Computed values

compound, functional, smallest cross-interface atomic separation [angstrom], dipole-induced potential shift at the interface [eV]
hexagonal Pm(0001) on top of α-Li₂O(111), r2SCAN+rVV10, 2.38, 2.74
face-centered cubic Au(100) on top of cubic SiC₂N₄(100), r2SCAN+rVV10, 2.19, -1.79